Calculated properties

Formula & Space group & Case & Theory & Result \\
\hline
Mn2Fe3Al3 & No. 65 & - & r2SCAN meta-GGA & largest atomic moment 2.94 μB; magnetisation 1.44 T; size of the spin polarisation at Fermi level 36 %; lead of parallel spins over the best other order 45 meV per magnetic atom \\
ScNiAs & F-43m & temperature: 300, bands: hse06, carriers: holes, doping: 19 & perturbation theory (r²SCAN) & electronic permittivity, as AMSET was given it 16.0 \\